{"compound": "(001) HfOS surface", "space_group": "P213", "system": "t_film = 11.3 Å", "method": "LDA", "remark": "doubtful: it includes the strain energy of another functional's geometry", "surface energy σ [J/m²]": 1.96}
{"compound": "KCrP2S7", "space_group": "C2", "system": "neutral S_i center, supercell size: 33 atoms", "method": "PBE", "computed maximum bandgap in the neighbourhood of the Fermi energy [eV]": 1.079, "computed highest occupied to lowest unoccupied eigenvalue gap [eV]": 1.079}
{"compound": "(100) β-Sn-type InSb surface", "system": "t_film = 11.6 Å", "method": "PBE", "work function Φ [eV]": 4.34, "observed": "InSb (zinc blende, F-43m): work function 4.77 eV"}
{"compound": "ordered In0.5Al0.5N", "space_group": "Pmn21", "system": "O_N center (next to 3 Al and 1 In), 25% O substitution", "method": "r2SCAN", "lattice parameter along the a axis [angstrom]": 3.244, "b-axis length [angstrom]": 6.131, "lattice constant c [angstrom]": 5.239, "avg. dopant–NN distance (4 neighbors) [angstrom]": 2.084, "volumetric strain based on volume per atom [%]": 2.034}
{"compound": "Ti3CN2", "space_group": "P-3m1", "method": "SevenNet-0 (machine-learned potential)", "elastic constant C44 [GPa]": 186.9}
{"compound": "TiSnF8", "space_group": "Cmmm", "method": "PET-MAD-S 1.6+D3(BJ) (machine-learned potential)", "bulk modulus B0 [GPa]": 51}
{"compound": "4H-GaSe", "system": "2D sheet, thickness of 4 layers", "method": "HSE06@PBE", "electron affinity χ [eV]": 3.80, "observed": "GaSe (phase not stated): electron affinity 3.35 eV"}
{"compound": "zinc-blende SiGe", "space_group": "F-43m", "method": "PBE0@PBE", "computed Eg [eV]": 1.70, "observed": "Si0.5Ge0.5 (alloy, amorphous): optical gap 1.43 eV (film, hydrogenated a-Si,Ge:H, about 50 at.% Ge, magnetron sputtered, Tauc plot)"}
{"compound": "(110) CoNiSi2 surface", "space_group": "Pmm2", "system": "t_film = 8.7 Å", "method": "PBE", "surface energy σ [J/m²]": 1.24}
{"compound": "ordered Ge0.5SiSn0.5C", "space_group": "P3m1", "system": "neutral Si_Sn center (site 2 of 2), supercell size: 36 atoms, reference: pure elements", "method": "PET-OMAD-S (machine-learned potential)", "formation enthalpy [eV]": -1.65}
{"compound": "CdI2-type HfS2", "system": "2D sheet, thickness of 3 layers", "method": "LDA", "hole effective mass (harmonic mean over directions) [mₑ]": 0.245}
{"compound": "In5GaP5Sb", "space_group": "P3m1", "system": "Se_P center (site 3 of 5), 20% Se substitution", "method": "PBE", "lattice parameter along the a axis [angstrom]": 4.315, "lattice constant c [angstrom]": 21.18, "avg. dopant–NN distance (4 neighbors) [angstrom]": 2.768, "volumetric strain based on volume per atom [%]": 5.192}
{"compound": "Ag2Al3", "space_group": "C2/m", "system": "(001) surface, 10.0 Å film", "method": "RPBE", "electronic DOS in a window of about ±0.2 eV centered on the Fermi energy [states/eV per atom]": 0.401}
{"compound": "ordered Hf0.5Zr0.25Ti0.25NBr", "space_group": "Fmm2", "method": "r²SCAN+D3(BJ)", "remark": "doubtful", "hole effective mass (harmonic mean over directions) [mₑ]": 0.578}
{"compound": "AlVC2", "space_group": "P63mc", "system": "neutral C_i center, supercell size: 32 atoms", "method": "PBEsol", "maximum site-projected spin moment [μB]": 0.022}
{"compound": "K3Cl2Br", "space_group": "P-3m1", "system": "neutral Cl_Br center, supercell size: 36 atoms, reference: pure elements", "method": "PBE", "formation enthalpy [eV]": -0.31}
{"compound": "(11-20) MgCd2Te3 surface", "space_group": "P3m1", "system": "t_film = 4.7 Å", "method": "RPBE", "VBM depth below vacuum [eV]": 5.48}
{"compound": "Sb2Te3", "space_group": "R-3m", "system": "2D sheet, 1 layer thick", "method": "PBE+D3(BJ)", "electron affinity χ [eV]": 4.13}
{"compound": "beta-ZrSi", "space_group": "Cmcm", "method": "LDA", "remark": "doubtful: it includes the strain energy of another functional's geometry", "formation energy from the elements [eV/atom]": -1.02, "observed": "ZrSi (phase not stated): formation enthalpy -35.4 kcal/mol, or -0.768 eV/atom (298 K)"}
{"compound": "ZrAsBr", "space_group": "P3m1", "system": "2D sheet, 1 layer thick", "method": "PBE+D3(BJ)", "remark": "doubtful", "VBM depth below vacuum [eV]": 6.04}
{"compound": "ordered InSe0.5S0.5", "space_group": "P-3m1", "system": "2D sheet, thickness of 3 layers", "method": "PBE+D3(BJ)", "remark": "doubtful", "electron affinity χ [eV]": 4.87}
{"compound": "(110) ordered Mg0.5Cd0.5Se surface", "space_group": "I-42d", "system": "t_film = 4.2 Å", "method": "PBE+D3(BJ)", "VBM depth below vacuum [eV]": 6.11}
{"compound": "(10-11) ilmenite CdTiO3 surface", "space_group": "R-3", "system": "t_film = 13.0 Å", "method": "PBEsol", "mean distance to the closest neighbouring atom [angstrom]": 1.917, "height difference between the highest and lowest nuclei in the film [angstrom]": 12.38, "shortest interatomic distance [angstrom]": 1.757}
{"compound": "ZrTiGeSi3", "space_group": "C2", "method": "SevenNet-l3i5 (machine-learned potential)", "polycrystalline shear modulus in the Voigt-Reuss-Hill approximation [GPa]": 62.76, "Hill Young's modulus EH [GPa]": 158.8, "Poisson's ratio (Voigt–Reuss–Hill average)": 0.265, "isotropic aggregate VP [km s⁻¹]": 6.149, "speed of sound (shear waves, polycrystal) [km s⁻¹]": 3.478, "Debye temperature derived from elastic moduli [K]": 459.0}
{"compound": "(010) CaSb2 surface", "space_group": "P21/m", "system": "t_film = 4.3 Å", "method": "PBE", "mean distance to the closest neighbouring atom [angstrom]": 2.964, "height difference between the highest and lowest nuclei in the film [angstrom]": 2.605, "shortest interatomic distance [angstrom]": 2.803}
{"compound": "(110) zinc blende AlP surface", "system": "t_film = 9.7 Å", "method": "HSE06@PBE", "VBM depth below vacuum [eV]": 6.19}
{"compound": "ordered Ta0.5Nb0.5SSe", "space_group": "Cm", "system": "2D sheet, 1 layer thick", "method": "PET-MAD-S 1.6 (machine-learned potential)", "remark": "doubtful: it includes the strain energy of another functional's geometry", "formation energy from the elements [eV/atom]": -1.07}
{"compound": "(001) NaLaO2 surface", "space_group": "I41/amd", "system": "t_film = 5.7 Å", "method": "PBEsol", "mean distance to the closest neighbouring atom [angstrom]": 2.344, "height difference between the highest and lowest nuclei in the film [angstrom]": 2.913, "shortest interatomic distance [angstrom]": 2.301}
{"compound": "Bi5SbSeTe8", "system": "neutral Se_Te center (site 3 of 8) in a sheet, supercell size: 30 atoms", "method": "PBE+D3(BJ)", "electron affinity χ [eV]": 4.50}
{"compound": "ordered SrZr0.5Ti0.5O3", "space_group": "I4/m", "system": "Bi_Zr center, substituted fraction x = 1/4", "method": "PBEsol", "energy of substitution [eV]": 8.48}
{"compound": "(101) φ-AgIn2 surface", "space_group": "I4/mcm", "system": "t_film = 11.1 Å", "method": "PBE", "mean distance to the closest neighbouring atom [angstrom]": 2.921, "height difference between the highest and lowest nuclei in the film [angstrom]": 9.831, "shortest interatomic distance [angstrom]": 2.883}
{"compound": "(001) Ta2NbGe4Si2 surface", "space_group": "C222", "system": "t_film = 20.0 Å", "method": "PBE", "surface energy σ [J/m²]": 1.74}